Computed values

## Ti3Al7 [P-1, No. 2], neutral missing aluminum atom (site 1 of 4), in the aluminum-rich limit, using a cell of 30 atoms
PET-MAD-S 1.6 (machine-learned potential) results
defect formation energy: 1.82 eV

## ordered In0.2Al0.8As0.6Sb0.4 [C2, No. 5], (100) face, t_film = 14.1 Å
MVS results
computed smallest direct gap: 0.915 eV

## Na2H6PtO6 [P-3, No. 147], free-standing 2D crystal, 2 monolayers
HISS+SOC results
computed smallest direct gap: 5.773 eV

## Pt3Zn2 [R-3m, No. 166], (10-11) face, t_film = 9.7 Å
BEEF-vdW results
work function: 5.06 eV